Relaxed structures from a DFT study of a free-standing 1.13 nm thick (10-11) film of NbSi2 (P6222); 29 atomic layers, both faces Si-terminated and cut 0.67 Å above the next Si layer

They can include metastable forms, forms that only their symmetry keeps from distorting, and reference structures, such as a clean host or a free molecule. Many lattices were held, and may come from another functional.

A film (9 Nb and 20 Si atoms), relaxed in PBEsol:
29
Lattice="4.8062 0 0 2.4031 7.7937 0 0 0 25.6" pbc="T T F"
Si 3.563 1.352 7.627
Si 6.055 6.703 7.593
Si 2.428 3.846 8.284
Si 1.209 0.906 8.674
Nb 3.627 6.137 8.729
Nb 4.795 3.104 9.284
Si 6.012 5.385 9.832
Nb 3.593 0.181 9.986
Si 2.378 2.42 10.397
Si 3.539 4.655 10.991
Si 3.534 7.214 11.069
Si 4.818 1.658 11.677
Nb 6.005 3.902 12.206
Si 6.055 6.499 12.208
Nb 2.407 0.928 12.8
Si 3.652 3.152 13.392
Nb 3.602 5.748 13.394
Si 4.818 0.199 13.923
Si 1.131 2.436 14.531
Si 5.942 4.995 14.609
Si 4.781 7.231 15.203
Nb 3.593 1.676 15.614
Si 3.609 4.265 15.768
Nb 2.392 6.547 16.316
Si 1.209 0.951 16.926
Nb 1.224 3.514 16.871
Si 4.831 5.805 17.316
Si 3.563 0.505 17.973
Si 3.652 2.947 18.007

A film (9 Nb and 20 Si atoms), relaxed in r2SCAN:
29
Lattice="4.8062 0 0 2.4031 7.7937 0 0 0 25.6" pbc="T T F"
Si 2.811 0.538 7.179
Si 6.196 6.305 7.619
Si 2.403 3.891 8.266
Si 1.137 0.915 8.702
Nb 3.736 6.103 8.729
Nb 4.836 3.155 9.329
Nb 3.669 0.176 9.862
Si 6.11 5.346 9.909
Si 2.437 2.409 10.328
Si 3.603 4.659 11.006
Si 3.599 7.226 11.058
Si 4.856 1.626 11.682
Nb 1.261 3.885 12.201
Si 6.131 6.523 12.179
Nb 2.452 0.928 12.8
Si 3.728 3.128 13.421
Nb 3.664 5.766 13.399
Si 4.856 0.231 13.918
Si 1.196 2.424 14.542
Si 6.006 4.991 14.594
Si 4.84 7.241 15.272
Nb 3.669 1.681 15.738
Si 3.707 4.304 15.691
Nb 2.433 6.495 16.271
Si 1.137 0.942 16.898
Nb 1.333 3.548 16.871
Si 4.806 5.76 17.334
Si 3.792 3.345 17.981
Si 2.811 1.319 18.421
